r2SCAN+rVV10 on rescaled rev-vdW-DF2 geometries predicts that outward sulfur transport at the (101̄1)-oriented ruthenium surface (sulfur at 1.5 atoms/nm², subsurface-to-surface, from the lowest-energy site 2.15–4.3 Å deep to the lowest-energy surface site) (remark: not checked against measurements; a host atom moved far off its site; the saddle leads to a state with a displaced host atom) has an overall activation energy (no ZPE) of 0.45 eV.
ωB97M-V//r2SCAN+rVV10 predicts that the etch step (*O)3Si(OH) + HF(g) + NH3(g) → (*O)2SiF(OH) + *OH + NH3(g) (HF breaking the Si-O back bond, with NH3 as the proton's relay) on α-cristobalite SiO₂(101) with 4.9 single Si-OH groups per nm² (surface unit cell of 1.63 nm²) (remark: r2SCAN+rVV10 missed its lab check on barriers; a barrierless path may exist; a better way to the gas may need less; a higher saddle may lie on the way; other bonds change too; the saddle covers only a later part of the step) has an overall barrier including desorption (largest rise from any state to a later one) of 1.60 eV.